Simulation summary

At the HSE06-D3(BJ)//r2SCAN+rVV10 level, the reaction GeH2* → GeH* + H* (decomposition of an adsorbed fragment; the group's H moves to a surface Ge atom that is two bonds from its site) bridging the two atoms of one dimer (Ge and Ge) on otherwise clean Si(001)-(2×1) with all first-layer atoms being Ge (2.36 nm² slab cell) (remark: r2SCAN+rVV10 missed its lab check on barriers; a lower path may exist; a state with two lone dangling bonds may have a lower, spin-polarized form) shows an activation barrier of 1.18 eV and a reverse barrier of 1.20 eV.